Calculated properties

r2SCAN on r2SCAN+rVV10 geometries predicts that a vacuum-separated HfO2 (001) slab containing 6 cation layers and constructed from the monoclinic structure (space group P21/c) (εxx = εyy = -1.5%, clean slab) (remark: not checked against measurements) has an E_surf (mean of both faces, relative to the equally strained crystal) of 1.7 J/m², an excess energy over the strain-free bulk monoclinic polymorph (P21/c) of 478.8 meV per cation, a total energy of the uncleaved crystal at matching strain relative to that of undeformed monoclinic bulk (space group P21/c) of 27.4 meV per cation and an abs(E_vac(top face) − E_vac(bottom face)) of 0.00 eV.
LDA on r2SCAN+rVV10 geometries predicts that a free-standing (010) film of 6 cation layers cut from antipolar orthorhombic (Pbca) Hf0.5Zr0.5O2 (indexed on a 10.0 × 5.2 × 5.1 Å cell, Hf and Zr in alternate planes, at -1.5% biaxial strain, bare) (remark: not checked against measurements) has an E_surf (mean of both faces, relative to the equally strained crystal) of 2.1 J/m², an excess energy over the strain-free bulk monoclinic polymorph (P21/c) of 549.9 meV per cation, a total energy of the uncleaved crystal at matching strain relative to that of undeformed monoclinic bulk (space group P21/c) of 24.5 meV per cation and an abs(E_vac(top face) − E_vac(bottom face)) of 0.19 eV.